DFT results

At the HSE06 level, Au2Zn4GeSi in P-6m2 shows a volume of 17.3 Å^3/atom.